Computed values

Crystal; Space group; System; Functional; Remark; Result
Ru2PtNi; P2/m; at 3 GPa; optB88-vdW; -; volume per atom 13.6 Å^3/atom
PtPdSe₂S₂; -; ultrathin sheet; DFT (r2SCAN); doubtful; electron affinity (EA) 4.44 eV
SnGeSiS₆; #9; biaxially strained by -1% in the (001) plane; DFT (r2SCAN); -; "longest Sn–neighbour distance in the first coordination sphere 2.445 Å; perpendicular strain ε_⊥ along the (001) normal 0.838 %"
Bi3SbTe6; -; sheet; DFT (PBEsol); -; electron affinity (EA) 4.43 eV
ordered Mo₂Se₀.₇₅Te₀.₂₅; #156; -; PBE+D3(BJ); -; DOS within ~0.4 eV of E_F 0.796 states/eV per atom
AgCu₄NiSn₂; #160; at 4 GPa; WC; -; DOS within ~0.2 eV of E_F 0.303 states/eV per atom
Ag₂MgPb; #194; -; DFT (PBEsol); -; volume per atom 22.1 Å^3/atom
spinel Sn₂SiN₄; -; -; HSEsol; -; calculated band-gap energy 2.76 eV